Computed values

cadmium germanium arsenide [#39] by HSE06 hybrid DFT (remark: doubtful: it includes the strain energy of another functional's geometry) -> relative energy E_rel (reference: I-42d ordering) 37.94 meV atom⁻¹
zinc silicon phosphide [#31] by r2SCAN meta-GGA -> relative energy E_rel (reference: I-42d ordering) 82.81 meV atom⁻¹
copper gallium selenide [#115] by PBE+rVV10L (remark: doubtful: it includes the strain energy of another functional's geometry) -> relative energy E_rel (reference: I-42d ordering) 9.979 meV atom⁻¹
copper indium diselenide [#31] by MACE-MPA-0 (machine-learned potential) -> relative energy E_rel (reference: I-42d ordering) 51.20 meV atom⁻¹
In2PAs [Ama2] by LAK (remark: doubtful: it includes the strain energy of another functional's geometry) -> relative energy E_rel (reference: I-42d ordering) 2.195 meV atom⁻¹
ZnSnP2 [Fdd2], I-4 order by SevenNet-0+D3(BJ) (machine-learned potential) -> relative energy E_rel (reference: I-42d ordering) 0.000 meV atom⁻¹